According to r2SCAN meta-GGA, an unsaturated bond on a C atom bonded to three Si atoms, close to the interface of Al<sub>2</sub>O<sub>3</sub> on 4H-SiC(0001) (0.9 Å into the 4H-SiC from interface 2, the C face, (000-1), of 4H-SiC against Al2O3, total charge 0, reaction: C-H → bare C + H on a nearby anion) (remark: one path at one site in one model; a higher saddle may be missing; the same calculation in HSE06 missed its lab check) has a forward energy barrier of 3.90 eV and an energy of the transition state relative to the final state of 0.85 eV.
At the binary-encounter-Bethe (BEB) theory on G0W0 levels//ωB97X-D3(BJ) level, gaseous Ge2 (name: digermanium) (remark: not checked against measurements) shows an electron energy at the ionization cross section maximum of 42 eV.
According to rev-vdW-DF2, an ordered monolayer of the thiol C12H10S (R-SH → RS* + ½ H2, R = biphenyl-4-yl) on bare (111)-oriented nickel surface (3.85 molecules/nm², 2 per cell) (remark: not checked against measurements) has an energy change per molecule on reaction of the gas with the uncoated surface (negative if energy is released) of -2.32 eV, a monolayer formation energy per unit area from the uncoated surface and the gas (negative if favourable) of -8.9 eV/nm² and a WF of the uncoated surface of 5.37 eV.
According to rev-vdW-DF2, the band of the Hf-N stretch of NH bonded to C and Hf (mixed with the skeletal bend at CH bonded to two C; bend of NH bonded to C and Hf; the higher in wavenumber of 2 such; one mode per cell) at the reacting site after the step OH* + aniline → NHPh* + H2O on hydroxylated (-111) surface of monoclinic HfO<sub>2</sub> with 2.3 terminal OH/nm² and 2.3 bridging OH/nm² (in-plane cell area of 1.3 nm²) (remark: not checked against measurements; the product may have lower forms) has an absolute IR intensity A per cell (E-field perpendicular to the surface) of 0.0 km/mol.
At the rev-vdW-DF2 level, the reaction Sc(Me-amd)Cp2* → ScCp2* + Me-amd* on Sc/Si-terminated ScSi(010) (axes c < a < b) (Me-amd: N,N'-dimethylacetamidinate) (remark: this method puts whole depositions too far uphill; an adsorbate's ring lies on the surface, and has nearly left its metal) shows a reaction energy with each species adsorbed separately of -0.17 eV.
At the level of a collision-limit estimate on ωB97M(2)//PBE0-D3(BJ), the gas-phase reaction HfBr(OMe)3 → Hf(OMe)3 + Br (remark: not checked against measurements) shows a log10 k<sub>∞</sub> (s⁻¹), upper bound, 200 °C of -32.4, a log10 k<sub>∞</sub> (s⁻¹), upper bound, 300 °C of -23.6 and a log10 k<sub>∞</sub> (s⁻¹), upper bound, 400 °C of -17.4.
According to PBEsol on r2SCAN geometries, La migration by the vacancy mechanism in Mo (space group Im-3m) (on Mo's site, paired with a vacancy of Mo) (remark: the same calculation in r2SCAN missed its lab check on differences between solutes) has an activation energy of diffusion with equilibrium vacancies of 3.91 eV and a diffusion activation energy at constant vacancy concentration of 0.93 eV.
At the r2SCAN+rVV10 level, vacancy-compensated Er-doped Pca2₁ ZrO<sub>2</sub>, Er on 6.25% of cation sites and vacancies on 1.56% of O sites (ε = 0% (biaxial), (001) film, Zr<sub>30</sub>Er<sub>2</sub>O<sub>63</sub> SQS supercell, uniform P reversal, oxygen moving across the cation planes via a Pbcm structure) shows a mean anion displacement between the two polarization states, relative to the cations of 0.717 Å and an effective charge per anion over the polarization reversal path of -2.01 e.
According to rev-vdW-DF2, CH<sub>3</sub>CH<sub>2</sub>OH adsorbate on Ru(0001) predosed with 1.3 dmpd per square nanometre (1.59 nm² cell, dmpd: 2,4-dimethylpentadienyl) (remark: this method missed its lab check on clean surfaces) has a ΔE<sub>ads</sub> (negative for stable adsorption) of -0.69 eV.
At the r2SCAN-D4/SMD//B3LYP-D4 level, the reaction in which water breaks the Si-F bond of aqueous Si(OH)<sub>3</sub>-F (neat H₂O, associative path, 4 added explicit H₂O) (remark: this method missed its lab check) shows a largest free energy barrier at 25 °C measured from the reactants or any preceding minimum of 60.8 kJ mol⁻¹ and a log10 of the Eyring rate constant per bond (s⁻¹) in pure water at 25 °C of 2.1.
According to r2SCAN ΔSCF on r2SCAN+rVV10 geometries, a C atom (in C4H10Ga; bonded to 3 H and C; one of 2 alike) of reacted GaEt3 (split into C4H10Ga (on As) and C2H5 (on Ga)) on clean (110) surface of GaAs (θ = 0.74 nm⁻²) (remark: not checked against measurements; other products may be lower) has a C 1s BE shift from TEGa vapor (reference atom: C bonded to 3 H and C) of -0.85 eV, an initial-state part of the C 1s shift (relative to C bonded to 3 H and C in gaseous GaEt3) of 0.82 eV and a ΔBE_fs of C 1s referenced to C bonded to 3 H and C in gaseous GaEt3 of -1.67 eV.
At the r2SCAN+rVV10 level, a short-circuited Rh(001)/KNbO<sub>3</sub>(001)/Rh(001) capacitor with a tetragonal P4mm film (16 cation planes thick, ending in NbO2 below and KO above, fcc Rh strained to fit the film, abrupt single-domain model, polarized toward the top interface, reached by spontaneous reversal from the opposite polarity, at the interface that the polarization points away from) (remark: not checked against measurements) shows a density of atomic contacts across the interface between film-side O and electrode-side Rh of 12.7 per nm², a minimum distance between O in the film and Rh in the electrode of 2.07 Å, an interatomic distance averaged over O(film)···Rh(electrode) contacts of 2.07 Å, a density of atomic contacts across the interface between film-side Nb and electrode-side Rh of 25.4 per nm², a minimum distance between Nb in the film and Rh in the electrode of 2.90 Å and an interatomic distance averaged over Nb(film)···Rh(electrode) contacts of 2.91 Å.
According to r2SCAN-D4//ωB97X-D3(BJ), the product complex of the gas-phase abstraction Ni(tmeda)Cl2 + Cl → Ni(CH3N(CH3)CH2CHN(CH3)CH3)Cl2 + HCl (doublet; tmeda: tetramethylethylenediamine) (remark: not checked against measurements; spin-contaminated) has a H − H(separated reactants) at 298 K of -140.1 kJ mol⁻¹.
At the HSE06 ΔSCF on r2SCAN+rVV10 geometries level, an O atom (bonded to O, and to Ge of the surface; one of 2 alike) of intact adsorbed O3 on Ge(100)-p(2×2) (clean, buckled dimers) (θ = 0.78 nm⁻²) (remark: not checked against measurements; at best metastable, as a reacted form is lower; less sure, as electrons probably drifted into a level that the hole pulls down) shows an O 1s binding energy shift relative to O bonded to O in gas-phase O<sub>3</sub> of -5.69 eV.
According to rev-vdW-DF2, an ordered monolayer of the thiol C7H8S (R-SH → RS* + ½ H2, R = benzyl) on bare Ir(111) (4.49 molecules per nm², 2 per cell) (remark: this kind of calculation missed its lab check) has a film thickness from the topmost atom of the uncoated substrate to the topmost atom of the monolayer, ignoring hydrogen of 7.1 Å.
According to PBEsol on HSE06 geometries, Ag on Zn's site next to Li on Zn's site in wurtzite ZnO (space group P63mc) (charge -1, spin 1/2, about Cs symmetry, nucleus: Ag with 4 O at 2.02 to 2.31 Å, part of the defect and with the most spin) has a N↑ − N↓ in the atom's Voronoi cell of 0.330 electrons.
At the LC-ωPBE-D3(BJ)/SMD//B3LYP-D4 level, the cleavage of the Si–Si bond in the Si cluster model Si(SiH<sub>3</sub>)(OH)<sub>2</sub>-SiH<sub>3</sub> by aqueous OH⁻ (no further explicit waters, etchant at 1 mol/L, associative path) (remark: this method missed its lab check; with so few waters the separated reactants lie too high, so the etchant seems too reactive) shows a ΔG of the reactant complex vs. separated reactants (25 °C) of -52.0 kJ mol⁻¹, a ΔG‡(TS1) vs. separated reactants (Si–O formation, 25 °C) of 4.0 kJ mol⁻¹, a ΔG(INT1, adduct) at 25 °C relative to separated reactants of -34.1 kJ mol⁻¹, a relative Gibbs energy of TS2 (Si-Si cleavage, 25 °C, separated reactants = 0) of -28.0 kJ mol⁻¹, a G(INT2) − G(separated reactants) at 25 °C (bond broken, new group on the center) of -58.2 kJ mol⁻¹ and a relative Gibbs energy of the third transition state (hydrogen transfer, 25 °C, separated reactants = 0) of -55.4 kJ mol⁻¹.
According to r2SCAN+rVV10, tetragonal (P42/nmc) Hf0.5Zr0.5O2 with Y on 3.12% of the cation sites and P on 3.12% of the cation sites (stress-free, one quasi-random Hf15Zr15YPO64 cell) has an average Bader charge of Y of 2.26 e, an average Bader charge of Hf of 2.74 e, an average Bader charge of Zr of 2.70 e, an average Bader charge of P of 3.86 e and an average Bader charge of O of -1.37 e.
According to PBEsol with a finer k-mesh on r2SCAN+rVV10 geometries, a polar o-phase (Pca21) Hf<sub>0.5</sub>Zr<sub>0.5</sub>O<sub>2</sub> (111) layer between two grounded Rh (111) contacts (6 cation planes thick, ordered alloy, fcc Rh strained to fit the film, abrupt single-domain model, polarization counted from cubic fluorite, with 1 O removed for each outermost cation at its top interface, at the bottom electrode) (remark: the same calculation in r2SCAN+rVV10 missed its lab check; includes any change in the interface's bonding) has an n-type SBH difference between polarization states (away from minus toward the electrode) of -0.17 eV.
According to r2SCAN ΔSCF on r2SCAN+rVV10 geometries, a C atom (in C2H5N; bonded to 3 H and N) of the adsorbed product of the step NMe2* → MeN=CH2* + H* (earlier: NMe2 is adsorbed alone) on bare Co(0001) (coverage 1.19 per nm²) (remark: not checked against measurements; the product may have lower forms) has a core-level C 1s binding-energy shift (relative to C bonded to 3 H and N in gaseous HNMe2, after adding the adsorbate-free surface's work function) of -0.97 eV, an initial-state part of the C 1s shift (relative to C bonded to 3 H and N in gaseous HNMe2, after adding the adsorbate-free surface's work function) of 1.64 eV and a final-state (screening) part of the C 1s shift (relative to C bonded to 3 H and N in gaseous HNMe2, after adding the adsorbate-free surface's work function) of -2.61 eV.
According to HSE06 on r2SCAN geometries, a Ga atom (bonded to 4 O; 2.60 Å from the defect) at an O vacancy holding two H (charge 0; as two H on metals; the missing O was bonded to 2 Ga and 1 Zn; nearest metals Zn at 1.7 Å, Ga at 1.9 Å, Ga at 2.1 Å, Ga at 3.1 Å and Zn at 3.3 Å) in amorphous phase of In-Ga-Zn-O with 1:2:1 cation stoichiometry (remark: such values missed their lab check; a learned potential made the glass) has a ⁷¹Ga NMR quadrupolar coupling parameter C_Q of -19.5 MHz.
According to PBEsol ΔSCF on r2SCAN+rVV10 geometries, a surface O atom (bonded to 3 Zr, and to Si of the adsorbate; 0.4 Å below the adsorbate-free surface's top heavy atom) beside intact adsorbed Si(OEt)4 on bare (-111) surface of monoclinic ZrO<sub>2</sub> (θ = 0.75 nm⁻²) (remark: its lab check passed, but had no case like this) has an O 1s binding energy (referenced to the vacuum level of the adsorbate-free surface, calibrated to one measured line) of 536.07 eV and a ΔBE(O 1s) vs. the substrate peak of 0.73 eV.
At the r2SCAN with a full core hole level, an O atom (neighbours Zn at 2.12 Å (which has 5 O), In at 2.12 Å (6 O), In at 2.13 Å (6 O), Zn at 2.14 Å (6 O)) in amorphous phase of In-Ga-Zn-O with 3:1:1 cation stoichiometry (defect-free quenched configuration #8, spectral broadening 1 eV, measured ZnO peak used as the energy calibration standard) (remark: not checked against measurements; a learned potential made the glass) shows an O K-edge absorption intensity at the top of peak 1 of 2 (as a cross section) of 0.84 Mb and a peak absorption cross section at the oxygen K edge (2nd peak out of 2) of 1.21 Mb.
According to r2SCAN on HSE06 geometries, a defect pair of a tin-on-gallium substitution and a vacant gallium site in gallium nitride (charge 0, spin 1, about Cs symmetry, nucleus: N with 2 Ga at 1.88 Å and 1 Sn at 1.98 Å, 3.39 Å from the atom with the most spin) has a C<sub>Q</sub>(¹⁴N) of -2.33 MHz and a N↑ − N↓ in the atom's Voronoi cell of 0.046 electrons.
According to HSE06 hybrid DFT, a defect pair of a zinc-on-aluminum substitution and a zinc-on-aluminum substitution in alpha-alumina (charge 0, spin 1, about Ci symmetry, nucleus: O with 3 Al at 1.85 to 1.93 Å and 1 Zn at 2.10 Å, 2.51 Å from the atom with the most spin, mean of 2 alike) (remark: HSE06, which gave the structure, may spread the hole too far) has a principal component of A(¹⁷O) with the smallest absolute value of 0.71 MHz, a ¹⁷O HFC principal value A<sub>ii</sub> (second largest in magnitude) of -1.29 MHz, a principal component of A(¹⁷O) with the largest absolute value of -16.3 MHz and a core spin-polarisation contribution to A<sub>iso</sub>(¹⁷O) of 5.06 MHz.
At the HSE06 on r2SCAN geometries level, a Ga atom (bonded to 5 O; 3.46 Å from the defect) at an O vacancy (charge 0; the missing O was bonded to 3 Ga; nearest metals Ga at 1.5 Å, Ga at 1.6 Å, Ga at 2.6 Å, Ga at 3.5 Å and Zn at 3.5 Å) in amorphous phase of In-Ga-Zn-O with 1:4:1 cation stoichiometry (remark: such values missed their lab check; a learned potential made the glass) shows a ⁷¹Ga NMR quadrupolar coupling parameter C_Q of -16.2 MHz.
According to DD-r2SCAN, an iron-on-silicon substitution in 4H-silicon carbide (space group P6<sub>3</sub>mc, No. 186) (Si_h site, net magnetic moment 4 μB when the charge is 0 and 5 μB when it is -1) has an acceptor level (0/−1) above E<sub>v</sub> of 1.03 eV and an acceptor level (0/−1) below E<sub>c</sub> of 2.47 eV.
According to DD-PBE0 on HSE06 geometries, a chromium-on-titanium substitution in antiferrodistortive strontium titanate (charge 0, spin 1, about C1 symmetry, nucleus: Ti with 6 O at 1.87 to 2.06 Å, 3.86 Å from the atom with the most spin, mean of 2 alike) (remark: some of the distortion may be the host's own) has a N↑ − N↓ in the atom's Voronoi cell of 0.005 electrons.
According to HSE06 hybrid DFT, interstitial argon in zinc selenide (remark: the carriers may be the host's own; a lower state may be missing; the host's gap may be too narrow; this method missed its lab check) has a transition level (+2/0) above E<sub>v</sub> of 0.67 eV and a transition level (+2/0) below E<sub>c</sub> of 1.75 eV.
At the RPBE on r2SCAN geometries level, vacancy-assisted gallium migration in cobalt disilicide (space group Fm-3m, No. 225) (replacing silicon, with a silicon-site vacancy as its partner) (remark: not checked against measurements; a structure wasn't relaxed in its final electronic state; a saddle isn't fully relaxed; an upper bound; activation energies built on it missed their lab check) shows a barrier to long-range 3D migration of 1.49 eV and a maximum saddle-point energy of the dopant-moving jumps, with the lowest dopant–vacancy pair as zero of 0.95 eV.
At the HSE06 hybrid DFT level, N on O's site near the interface of SiO2 on the polar faces of Al0.25Ga0.75N (5.5 Å into the amorphous SiO2 from interface 2, the N face, (000-1), of Al0.25Ga0.75N against SiO2, at a site bonded to 2 Si) (remark: one site in one model; this method missed its lab check) shows an isotropic HFCC (14N) of the atom with the largest spin population, charge state 0 of 24.2 MHz.
According to ωB97M-V/SMD//B3LYP-D4, the aqueous-phase hydrolysis of the Si-O linkage by H<sub>3</sub>O⁺ in the Si(OH)<sub>2</sub>F-OSi(OH)<sub>3</sub> cluster representing SiO<sub>2</sub> (microsolvated by 2 extra waters, 1 mol/L etchant, associative route, not the most favorable path found) (remark: this method missed its lab check; probably too high, as the hydronium must stay beside the bond) has a largest free energy barrier at 25 °C measured from the reactants or any preceding minimum of 83.7 kJ mol⁻¹.